The ligand transfer F* + CF3COOH → CF3COO* + HF, which hands CF3COO to a top Si atom (originally bonded to 3 O and 1 F) on (101) surface of α-cristobalite SiO2 with 4.9 F/nm² (1.63 nm² slab cell) was studied in RPBE//r2SCAN+rVV10 (remark: not checked against measurements), where its reactant adsorption energy before reaction (negative means binding) equals 0.18 eV, its energy of reaction between the separated reactants and the separated products equals 1.00 eV, its ΔE from separated reactants to adsorbed products, prior to desorption equals 1.44 eV and its desorption energy of the volatile product equals -0.44 eV.